DFT results

- splitting of Mo(CH₃)I₃* into co-products MoI₃* and CH₃* on the (110) face of molybdenum: harmonic transition-state theory on optB88-vdW//rev-vdW-DF2 (remark: the same calculation in rev-vdW-DF2 missed its lab check on barriers; a bond is so stretched that an adsorbate may be little more than its pieces; DFT didn't follow the whole path; the saddle is mainly another motion than the bond's breaking; further bonds break past the saddle) log10 of the reverse rate constant in s⁻¹ at 300 °C, per site at unit coverages 3.6
- splitting of SiH(CH₃)₃* into co-products SiH(CH₃)₂* and CH₃* on the (0001) face of ruthenium: harmonic transition-state theory on RPBE//rev-vdW-DF2 (remark: it probably has a faster way to split) log10 of the reverse rate constant in s⁻¹ at 300 °C, per site at unit coverages -11.8, log10 of the reactive sticking probability at 300 °C -21.2
- surface step SiH₂OC(CH₃)(CHC(CH₃)(O))* → SiHOC(CH₃)(CHC(CH₃)(O))* + H* on the Rh(111) surface: harmonic transition-state theory on RPBE//rev-vdW-DF2 (remark: no saddle, as the path falls straight to the products; a reactant or product has no intact minimum; further bonds break past the saddle) log10 of the reverse rate constant in s⁻¹ at 300 °C, per site at unit coverages 9.4
- the reaction Al(dmap)Cl2* → Al(dmap)Cl* + Cl* on Al/Ni-terminated NiAl(110), dmap: 1-dimethylamino-2-propoxide: harmonic transition-state theory on rev-vdW-DF2 (remark: this method missed its lab check on barriers; the saddle has no imaginary mode on a rigid slab) log10 of the reverse rate constant in s⁻¹ at 300 °C, per site at unit coverages 13.1, log10 of the reactive sticking probability at 300 °C 0.0
- MoF₆* + H* → MoF₅* + HF* on the Mo/N-terminated β-Mo₂N(001) surface: harmonic transition-state theory on optB88-vdW//rev-vdW-DF2 (remark: the same calculation in rev-vdW-DF2 missed its lab check on barriers; the saddle has no imaginary mode on a rigid slab; a lower path, on which other bonds change too, may exist; a lower minimum than the products' lies just after the saddle) log10 of the reverse rate constant in s⁻¹ at 300 °C, per site at unit coverages -5.4
- the reaction BN* → B* + N* on Si-terminated tetragonal MoSi2(112): harmonic transition-state theory on RPBE//rev-vdW-DF2 (remark: the surface itself rearranges; an adsorbed atom has sunk below the surface) log10 of the reverse rate constant in s⁻¹ at 300 °C, per site at unit coverages 0.4
- the reaction Co(cyclo[CCHCHCHCH])* → Co* + cyclo[CCHCHCHCH]* on Co/Si-terminated CoSi(100) precovered with 15.4 Si per nm², 1.17 nm² cell: harmonic transition-state theory on optB88-vdW//rev-vdW-DF2 (remark: the same calculation in rev-vdW-DF2 missed its lab check on clean surfaces' barriers; the surface itself rearranges; the layer rearranges into a higher form than its reference, and a lower one may exist; the barrier may be too high, as the path starts above the reactants' lowest state; the saddle has no imaginary mode on a rigid slab) log10 of the reverse rate constant in s⁻¹ at 300 °C, per site at unit coverages -7.6
- surface decomposition of SiHBr₃* to SiBr₃* + H* on the Si termination of TiSi₂(111) in the C54 phase: harmonic transition-state theory on RPBE//rev-vdW-DF2 (remark: no saddle, as the path falls straight to the products) log10 of the reverse rate constant in s⁻¹ at 300 °C, per site at unit coverages 6.8, log10 of the reactive sticking probability at 300 °C -8.4
- reaction Ta(N(CH3)2)5* + H* → Ta(N(CH3)2)4* + HN(CH3)2* on Al-terminated Al3Ta(110): harmonic transition-state theory on RPBE//rev-vdW-DF2 (remark: the saddle is only one stage's, and another may be higher; DFT didn't follow the whole path) log10 of the reverse rate constant in s⁻¹ at 300 °C, per site at unit coverages 1.8
- Si₃H₈* → SiH₃SiHSiH₃* + H* on the Ni/Si-terminated NiSi(010) surface (lattice parameters b < a < c): harmonic transition-state theory on r2SCAN+rVV10//rev-vdW-DF2 (remark: the same calculation in rev-vdW-DF2 missed its lab check on barriers; the surface itself rearranges; a bond is so stretched that an adsorbate may be little more than its pieces; further bonds break past the saddle) log10 of the reverse rate constant in s⁻¹ at 300 °C, per site at unit coverages 1.9
- dissociation of adsorbed SiCl₂I into SiCl₂* and I* on Si-terminated TaSi₂(10-12): harmonic transition-state theory on RPBE//rev-vdW-DF2 (remark: the surface itself rearranges) log10 of the reverse rate constant in s⁻¹ at 300 °C, per site at unit coverages 9.7
- fragmentation of adsorbed SiI₂CH₃ into CH₃ and SiI₂ adspecies on Si-terminated NbSi₂(10-12): harmonic transition-state theory on r2SCAN+rVV10//rev-vdW-DF2 (remark: the same calculation in rev-vdW-DF2 missed its lab check on barriers; the surface itself rearranges) log10 of the reverse rate constant in s⁻¹ at 300 °C, per site at unit coverages -0.4